Computed values

Calculations on ScNb2Al4 in I4/mmm, tetragonal with HSE06 hybrid DFT yield a lowest q = 0 optical phonon frequency ν_opt (minus sign if imaginary) of 139.1 cm⁻¹.
Calculations on Mg2AlGa3O8 in R-3m with HSE06 hybrid DFT yield a lowest q = 0 optical phonon frequency ν_opt (minus sign if imaginary) of 139.7 cm⁻¹.
Calculations on Y2ScAg3 in P4/mmm, tetragonal with PET-OMAD-S (machine-learned potential) yield a lowest q = 0 optical phonon frequency ν_opt (minus sign if imaginary) of 67.30 cm⁻¹.
Calculations on Nb2Ta3 in C2/m, monoclinic with PET-OMat-S (machine-learned potential) yield a lowest q = 0 optical phonon frequency ν_opt (minus sign if imaginary) of 71.22 cm⁻¹.
Calculations on YScAg4 in Cmmm with DFT (PBEsol) yield a lowest q = 0 optical phonon frequency ν_opt (minus sign if imaginary) of 22.58 cm⁻¹, an electron-phonon coupling strength λ of 0.158 and an electronic MFP λe (T = 300 K) of 16.24 nm.
Calculations on LaAu2Sn2 in I4/mmm (on the lattice of LaAu2Ge2) with r2SCAN meta-GGA yield a lowest q = 0 optical phonon frequency ν_opt (minus sign if imaginary) of -53.27 cm⁻¹.
With r2SCAN meta-GGA, we obtain for Mn2CoSn in F-43m, cubic a lowest q = 0 optical phonon frequency ν_opt (minus sign if imaginary) of 142.2 cm⁻¹.
With DFT (PBEsol), we obtain for AlB2N3 in P63mc a lowest q = 0 optical phonon frequency ν_opt (minus sign if imaginary) of 119.9 cm⁻¹, an average κL at room temperature of 102.9 W/m-K, a κL (⊥ c, 300 K) of 121.8 W/m-K, a phonon thermal conductivity along the c-axis at room temperature of 64.92 W/m-K and an average lattice thermal conductivity of the isotopically pure crystal at room temperature of 109.1 W/m-K.
With PET-OMAD-S+D3(BJ) (machine-learned potential), we obtain for ZrSSe in P2_1/m, monoclinic (+0.75% biaxial strain parallel to (100)) a lowest q = 0 optical phonon frequency ν_opt (minus sign if imaginary) of 81.33 cm⁻¹.
Calculations on Cd2MgS2Te in Imm2, orthorhombic with PET-OMat-S+D3(BJ) (machine-learned potential) yield a lowest q = 0 optical phonon frequency ν_opt (minus sign if imaginary) of 44.31 cm⁻¹.
Calculations on boron trichloride in P6_3/m, hexagonal (under 2 GPa pressure) with HSE06+D3 yield a lowest q = 0 optical phonon frequency ν_opt (minus sign if imaginary) of 50.53 cm⁻¹.
Calculations on Mg2Zn4Se4STe in P1, triclinic with DFT (PBEsol) yield a lowest q = 0 optical phonon frequency ν_opt (minus sign if imaginary) of 51.99 cm⁻¹, an orientationally averaged electronic relative permittivity εr,∞ of 6.450 and a static refractive index n(0) averaged over directions of 2.540.
With DFT (PBEsol), we obtain for KNiF2Cl2 in P4/mmm, tetragonal a lowest q = 0 optical phonon frequency ν_opt (minus sign if imaginary) of 79.95 cm⁻¹.
Calculations on Al2SbAs in P4/mmm, tetragonal ([110] axis strained uniaxially by +2.4%) with HSE06 hybrid DFT yield a lowest q = 0 optical phonon frequency ν_opt (minus sign if imaginary) of -110.0 cm⁻¹.
With HISS, we obtain for Mg4LaCd in P4/mmm, tetragonal a lowest q = 0 optical phonon frequency ν_opt (minus sign if imaginary) of 63.18 cm⁻¹.
Calculations on beta-vanadium pentoxide in P2_1/m, monoclinic with HSE06+D3(BJ) yield a lowest q = 0 optical phonon frequency ν_opt (minus sign if imaginary) of 93.83 cm⁻¹.